Simulation summary

GaP (gallium(III) phosphide) [F-43m], PKA on the Ga sublattice, 13.1 eV transferred to an atom coordinated to 4 P, single event, 144 atoms per cell, 0 K, initial momentum along [-1 1 0.2], 43° off the direction to a bonded atom, Ga lying 3.8 Å downrange at a lateral offset of 0.5 Å / r2SCAN molecular dynamics / time at which the potential energy reaches its maximum 125.4 fs / PKA displacement at the potential energy maximum 3.49 Å / shortest Ga-Ga interatomic distance in the supercell during the trajectory 2.11 Å / Ga–P distance of closest approach in the simulation cell 1.94 Å / shortest P-P interatomic distance in the supercell during the trajectory 3.01 Å
AlSb (aluminium antimonide) [F-43m], PKA on the Sb sublattice, struck atom bonded to 4 Al, 14.3 eV transferred, single event, 144 atoms per cell, 0 K, initial momentum along [0.17 -1 0.01], 48° off the direction to a bonded atom, Al lying 4.8 Å downrange at a lateral offset of 1.8 Å / r2SCAN molecular dynamics / time at which the potential energy reaches its maximum 224.5 fs / PKA displacement at the potential energy maximum 4.28 Å / shortest Al-Al interatomic distance in the supercell during the trajectory 2.37 Å / Al–Sb distance of closest approach in the simulation cell 2.24 Å / shortest Sb-Sb interatomic distance in the supercell during the trajectory 2.59 Å